Computed values

Crystal, Symmetry, Method, Remark, E_form [eV/atom]
B4Al2Sb2PN3, Pm, GGA-PBEsol, -, -0.17
zinc-blende SnGe, -, r2SCAN+D3(BJ), doubtful: it includes the strain energy of another functional's geometry, 0.03